Calculated properties

TaCo4Al5 [P4/mmm] by DFT-LDA -> density of electronic states g(E) within roughly 0.2 eV on either side of the Fermi level 0.504 states/eV per atom